DFT-r2SCAN predicts that CuScF4 [R-3m] (remark: doubtful: it includes the strain energy of another functional's geometry) has an E_form of -3.09 eV atom⁻¹.

PBE+D3(BJ) gives HfZr2TaS8 [P2/m] a ρ of 5.328 g/cm³, a mean distance to the closest neighbouring atom of 2.517 Å, a cell parameter a of 6.138 Å, a lattice constant b of 3.534 Å, a c lattice constant of 11.47 Å and a cell angle beta (conventional cell) of 90.10 °.

DFT-PBEsol gives B4 magnesium monoxide (+3.38% shear strain between [1-100] and [11-20]) a lowest zone-center optical phonon frequency (negative if imaginary) of 187.1 cm-1 and an average ε_∞ of 3.013. In experiments on unstrained MgO (NaCl type, Fm-3m), the electronic permittivity is 2.95 (infrared reflectivity oscillator fit).

DFT (LDA) gives ditantalum pentoxide [Pmm2] a cell parameter a of 3.786 Å, a lattice constant b of 7.198 Å, a c lattice constant of 6.121 Å, a ρ of 8.798 g/cm³, a mean distance to the closest neighbouring atom of 1.911 Å and a shortest interatomic distance involving Ta of 1.899 Å. As measured, Ta2O5 (α, tetragonal) has a density of 8.37 g/cm³.

LDA+U predicts that SrTi2B2O7 [R32] (-1.5% uniaxial strain along [11-20]) has a net magnetic moment μ of 0.17 Bohr magnetons per atom.

DFT-PBE gives Mn3SnN [R-3m] (+1.6% biaxial strain in the (0001) plane) a V/N of 12.9 Å^3/atom.

DFT-r2SCAN predicts that YAlSc8Ga2N12 [C2/m] has an orientationally averaged effective hole mass (harmonic average) of 0.356 m0.

PET-OMat-S+D3(BJ) (machine-learned potential) predicts that NaScTe2 [I4/mcm] has a V/N of 29.1 Å^3/atom.

DFT-PBEsol gives Co2PtNi [Cmmm] an electronic density of states near the Fermi level (within about 0.2 eV) of 1.114 states/eV per atom, a mean Fermi speed of 3.212 10⁵ m/s, a spin polarisation near the Fermi level of -66.86 %, a largest atomic spin magnetic moment of 1.687 μ_B, a direction-averaged ω_p of 6.288 eV and a ⟨ρλ⟩ (orientational average) of 6.332 10⁻¹⁶ Ω m².

HSE06@PBE predicts that MgZnO2 [R-3m] (+1.2% biaxial strain in the (0001) plane) has a calculated band gap E_g of 4.36 eV. Measurements on Mg0.5Zn0.5O (alloy) find a band gap of 4.5 eV (film).

DFT-PBEsol gives a two-dimensional structure of indium(II) sulfide (+0.8% uniaxial strain in its plane, at right angles to a shortest lattice vector) an effective mass of electrons of 0.24 m0.

PBE0@PBE predicts that NaLaHf2Se6 [Amm2] has a calculated smallest direct gap of 2.384 eV.

DFT-PBEsol gives YSi2TaO8 [I-4m2] (+1.5% shear strain between [001] and [110]) a mean distance to the closest neighbouring atom of 1.720 Å, a shortest bond length from Si to its first coordination sphere of 1.627 Å and a distance from Si to its farthest first-shell neighbor of 1.646 Å.

DFT-PBEsol predicts that K2ClBr [R-3m] has a calculated smallest direct gap of 4.498 eV.

DFT-PBE predicts that AgAl [P-6m2] (+0.8% uniaxial strain along [0001]) (remark: doubtful) has an elastic strain energy of 0.519 meV/atom.

PET-OMAD-S (machine-learned potential) gives Zr2Ti3N5 [C2/m] (+0.75% biaxial strain in the (001) plane) an elastic strain energy of 1.675 meV/atom and a mean in-plane stress σ_∥ (positive = tensile) of 3.450 GPa.